First-principles data

- monoclinic CaTiOF4 (space group P21/c): HSE calculated bandgap 5.71 eV
- orthorhombic PbLa2S4 (space group Pnma): HSE06 with spin-orbit coupling calculated bandgap 2.67 eV
- LiBa4Sb3O12 (space group Im-3m): HSE calculated bandgap 3.51 eV
- orthorhombic ZnInPS (space group Pmn21): HSE calculated bandgap 1.80 eV
- orthorhombic Na2InBr3 (space group Immm): HSE calculated bandgap 2.96 eV
- hexagonal tin selenide (SnSe) (space group P63mc): HSE06+D3 calculated bandgap 0.00 eV; vs experiment: SnSe (orthorhombic distorted rock salt): band gap = 0.9 eV (300 K, indirect)
- hexagonal ScCo2Be3 (space group P6/mmm): r²SCAN calculated bandgap 0.00 eV
- hexagonal Li2Rh3AgBi3 (space group P63/mcm): r2SCAN+rVV10 calculated bandgap 0.00 eV